Computed values

At the DFT-HSE06 level, the point defect V(N) in orthorhombic disilicon dinitride oxide (Cmc2_1) (charge state -2, total spin 1/2, approximate point group C1) shows a combined contribution of all nitrogen atoms to the net spin magnetisation of 0.21 electrons, a combined contribution of all oxygen atoms to the net spin magnetisation of 0.11 electrons and a combined contribution of all silicon atoms to the net spin magnetisation of 0.68 electrons.